{"formula": "VSnS4", "sg": "P-3m1", "xc": "r2SCAN+rVV10", "electronic density of states near the Fermi level (within about 0.4 eV) [states/eV per atom]": 0.377, "spin polarization near the Fermi level [%]": 85.30, "max. atomic spin moment ms [μ_B]": 1.285}
{"formula": "ordered AlSe0.5S0.5", "case": "isolated sheet", "xc": "SevenNet-l3i5+D3(BJ) (machine-learned potential)", "E_form [eV per atom]": -0.74}
{"formula": "HgZnSiSe4", "sg": "No. 82", "xc": "PET-OMAD-S (machine-learned potential)", "bulk modulus B [GPa]": 40}
{"formula": "Co2Pt2CuNi intermetallic", "sg": "No. 25", "case": "superlattice with 1/1 periodicity", "xc": "LDA (VWN)", "total magnetic moment per atom [μB per atom]": 0.81}
{"formula": "VAsBr", "case": "isolated sheet", "xc": "PBE+D3(BJ)", "lattice constant a [Å]": 3.310, "mean nearest-neighbour distance [Å]": 2.519, "distance between the outermost atomic planes [Å]": 3.321}
{"formula": "Hf2CN", "sg": "No. 12", "xc": "DFT-r2SCAN", "E_form [eV per atom]": -1.59}
{"formula": "BiSbSe2Te", "case": "isolated sheet, two monolayers stacked with a 180° twist, selenium above tellurium", "xc": "PBE+D3", "ionization potential (IP) [eV]": 5.30}
{"formula": "ZrVRe", "sg": "Imma", "xc": "PET-OMAD-S (machine-learned potential)", "GH [GPa]": 43.18, "VRH Young's modulus [GPa]": 120.0, "ω_max(Γ) of the simulation cell [1/cm]": 325.0, "Poisson's ratio from the Hill-averaged bulk and shear moduli": 0.389, "longitudinal acoustic velocity (polycrystalline average) [km s⁻¹]": 4.652, "transverse wave speed cT in a polycrystalline solid [km s⁻¹]": 1.984}
{"formula": "Nb2W4IrPt intermetallic", "sg": "No. 6", "xc": "PW91", "electronic density of states near the Fermi level (within about 0.4 eV) [states/eV per atom]": 1.016}
{"formula": "Y2TlInO2Se2", "sg": "Pmm2", "case": "2 + 2 superlattice", "xc": "MACE-MPA-0 (machine-learned potential)", "E_form [eV per atom]": -1.69}
{"formula": "PdCuSn2 intermetallic", "sg": "No. 51", "xc": "DFT-PBEsol", "electronic density of states near the Fermi level (within about 0.4 eV) [states/eV per atom]": 0.369}
{"formula": "Zr2MoWGe4Si4", "sg": "Pmc21", "case": "2 + 2 superlattice", "xc": "DFT-PBE", "E_form [eV per atom]": -0.24}
{"formula": "ordered ZnSe0.5Te0.25S0.25", "sg": "No. 6", "case": "superlattice with 1/1 periodicity", "xc": "SevenNet-l3i5 (machine-learned potential)", "bulk modulus B [GPa]": 55}
{"formula": "CsLuScCAs", "sg": "No. 99", "case": "superlattice with 1/1 periodicity", "xc": "RPBE", "calculated band gap [eV]": 0.69}
{"formula": "scandium indium aluminum nitride (ScInAlN3)", "sg": "No. 156", "xc": "SevenNet-0 (machine-learned potential)", "atomic volume [A^3/atom]": 11.1}
{"formula": "A15 Nb3Pt", "sg": "Pm-3n", "xc": "DFT (LDA)", "electronic density of states near the Fermi level (within about 0.4 eV) [states/eV per atom]": 1.114}
{"formula": "rock-salt calcium selenide", "sg": "No. 225", "xc": "SCAN", "conduction-band effective mass [mₑ]": 0.40}
{"formula": "matlockite-type BaFBr", "sg": "P4/nmm", "xc": "DFT-PBEsol", "conduction-band effective mass [mₑ]": 0.51}
{"formula": "HfTiSe2Te2", "sg": "P3m1", "xc": "r2SCAN+D3(BJ)", "atomic volume [A^3/atom]": 26.2}
{"formula": "ordered TaSi0.75Ge0.25", "sg": "No. 47", "xc": "MS2", "electronic density of states near the Fermi level (within about 0.4 eV) [states/eV per atom]": 0.421}
{"formula": "SrBaHfSnO6", "sg": "No. 99", "case": "superlattice with 1/1 periodicity", "xc": "DFT (LDA)", "remark": "doubtful", "orientationally averaged effective hole mass (harmonic average) [mₑ]": 1.305}
{"formula": "ordered W0.5Mo0.5N", "sg": "No. 194", "xc": "MACE-MPA-0 (machine-learned potential)", "E_form [eV per atom]": -0.34}
{"formula": "ZrSSe", "sg": "No. 24", "xc": "DFT-PBE", "atomic volume [A^3/atom]": 35.1}
{"formula": "Sb2Se2Te", "case": "isolated sheet, two monolayers stacked with a 180° twist, selenium above tellurium", "xc": "r2SCAN+D3(BJ)", "electron affinity (EA) [eV]": 4.59}